Calculated properties

Task: estimate the revTPSS result for Mg5Y (space group Cmmm).
Answer: density of states within about 0.2 eV of the Fermi level 0.588 states/eV per atom

Task: estimate the DFT (r2SCAN) result for orthorhombic AgAlTe2 (space group Pmn2_1) (+0.8% equibiaxial strain in (100)).
Answer: lowest optical phonon at the zone centre (negative if imaginary) 22.52 cm⁻¹